Calculated properties

Rb3Na2MgF9 (P-3m1) by r²SCAN => quadrupole coupling size (Mg) 0.638 MHz, highest NQR line (Mg) 0.192 MHz
MoSi (P2₁3) by r²SCAN => electrons per atom (filled shells, Mo 4d) 5.4, band centre from the Fermi level (filled shells, Mo 4d) -2.81 eV, electrons per atom (filled shells, Si 3p) 2.6, band centre from the Fermi level (filled shells, Si 3p) -3.86 eV
KLiN2H4S2O6 (P21) by r²SCAN shifted to the HSE06 gap => refractive index at long wavelengths 1.53, electronic permittivity 2.35, refractive index at 589 nm 1.54, birefringence at long wavelengths 0.007, birefringence at 589 nm 0.008, Abbe number 80
AgAs₄NiSr₂ (Amm2) by r²SCAN => interband ε2 (0.5 eV) 56, interband ε2 (0.75 eV) 24, interband ε2 (1 eV) 15, interband ε2 (1.25 eV) 13, interband ε2 (1.5 eV) 11, interband ε2 (2 eV) 8.4
Sc₂Te₄Y (C2/m) by r²SCAN+rVV10 => mean interband ε2 from 800 to 2500 nm 6.1
NbRh2Ir (P4/mmm) by r²SCAN => electrons per atom (filled shells, Nb 4d) 4.0, band centre from the Fermi level (filled shells, Nb 4d) -3.46 eV, electrons per atom (filled shells, Rh 4d) 8.2, band centre from the Fermi level (filled shells, Rh 4d) -3.17 eV, electrons per atom (filled shells, Ir 5d) 7.9, band centre from the Fermi level (filled shells, Ir 5d) -3.39 eV
Mo₂OsTi₈ (C2/m) by r²SCAN => states at Fermi level with spin-orbit coupling 0.99 per eV per atom
K₄MnS₁₂U₃ (Im3̄m) by r²SCAN+rVV10 => formation energy -1.37 eV per atom
YPuCl6 (C2) by r²SCAN+rVV10 => net magnetic moment 0.62 μB per atom
GdRbS₂ (R3̄m) by r²SCAN+rVV10 => mean Bader charge (Rb) 0.80 e, mean Bader charge (Gd) 1.94 e, mean Bader charge (S) -1.37 e
PbNpOsO6 (P-31c) by r²SCAN+U => electrons per atom (filled shells, Pb 6s) 1.9, band centre from the valence band top (filled shells, Pb 6s) -6.12 eV, electrons per atom (filled shells, Pb 6p) 0.8, band centre from the valence band top (filled shells, Pb 6p) -4.21 eV, electrons per atom (filled shells, Np 6d) 1.5, band centre from the valence band top (filled shells, Np 6d) -4.67 eV
F₅O₇V₆ (P1) by r²SCAN+U => formation energy -2.76 eV per atom